formula  symmetry  system  method  remark  calculated band gap [eV]  expt.
AgAlS2  P3m1  -0.75% biaxial strain in the (11-20) plane  DD-RSH-CAM  -  2.99  unstrained AgAlS2 (chalcopyrite, I-42d): band gap = 3.13 eV
tetragonal SnCd2SrSi  I4mm  -  HSE06 hybrid DFT  -  0.00  -
trigonal Zn2BeSe3  P3m1  -  HSE06 hybrid DFT  -  3.04  -
CrCdAlF6  P312  -  HSE06 hybrid DFT  doubtful: two programs disagree under PBEsol  3.40  -
tetragonal CdBeSi2P4  I-4  -  r2SCAN+D3(BJ)  -  1.60  -
zircon-type HfSiO4  -  (100) biaxial strain, ε = +1%  DFT (PBEsol)  -  5.30  unstrained HfSiO4 (amorphous): band gap = 6.0 eV
tetragonal IrSr2H5  I4mm  uniaxially strained by +1.2% along [001]  evGW@r2SCAN  -  1.87  -
alpha-GaAgO2  -  [1-100], [11-20] shear strain component = +6.75%  evGW@r2SCAN  -  2.24  unstrained GaAgO2 (α, delafossite, R-3m): band gap = 2.38 eV
monoclinic ordered Ga0.75Al0.25P  Pm  -  mBJ  -  2.28  -
HgAlSBr  P3m1  -  SOGGA  -  1.30  -
trigonal K3ClBr2  P-3m1  -  HSE06 hybrid DFT  -  5.71  -
ZrCu2Hg  Fm-3m  on the lattice of ZrCu2Zn  mBEEF  -  0.00  -
tetragonal ZnIr3  P4/mmm  -  DFT-LDA  -  0.00  -
trigonal Zr2HfSe3Te3  P3m1  3 GPa  rev-vdW-DF2  -  0.00  -
orthorhombic ScLuSe2BrCl  Pmm2  -  DFT-LDA  -  1.16  -
cubic RuMoV2  Fm-3m  -  rSCAN  -  0.00  -